Calculated properties

| compound | space group | case | theory | net moment [μB/atom] |
|---|---|---|---|---|
| Ta2MnSe4 | C2/m, no. 12 | magnetic ordering: 120° spiral | LDA | 0.00 |
| Fe3Pt8 | C2/m, no. 12 | - | HSE | 1.23 |
| AuCu3-type UPb3 | Pm-3m, no. 221 | - | GGA-PBEsol | 0.00 |
| FeAlGe | I4mm | - | r²SCAN | 0.33 |
| MnFe5Al6 | P4/mmm, no. 123 | +2.25% [110]/[001] shear strain | rMS-RPBEl | 0.43 |
| Fe3NiSi4 | R3, no. 146 | pressurized to 5 GPa | GGA-PBEsol | 0.25 |
| Co4Cu5Ni | P2/m | +1.6% uniaxial strain along [100] | EV93 | 0.73 |
| marcasite-type CoN2 | - | - | SCAN+rVV10 | 0.18 |
| LuMoO4 | I41/amd | - | HISS | 0.17 |
| Ba3NiO4 | R-3c, no. 167 | [0001] axis strained uniaxially by +2% | SOGGA11-X | 0.25 |
| MnPtCoAl | F-43m, no. 216 | - | r2SCAN+rVV10 | 1.25 |
| MgMnIr2 | R-3m, no. 166 | - | v2-sregTM | 0.00 |